First-principles data

According to ωB97M-V//r2SCAN+rVV10, the ligand transfer F* + Hhfac → hfac* + HF, which hands hfac to a top Al atom (originally bonded to 2 O and 2 F) on non-crystalline Al₂O₃ with 7.2 F atoms per square nanometre (in-plane supercell area: 1.11 nm2) (remark: not checked against measurements; one patch of a glass that a learned potential made; the surface is metastable, as it has a lower form) has a binding energy of the reactant on the surface before reaction (negative if bound) of -1.39 eV, an overall reaction energy, separated reactants to separated products of -0.38 eV, a reaction energy from the separated reactants to the adsorbed products, before desorption of -0.63 eV, a product desorption energy of 0.25 eV and a reaction energy with the surface in its lowest-energy configuration found, separated reactants to separated products of -0.66 eV.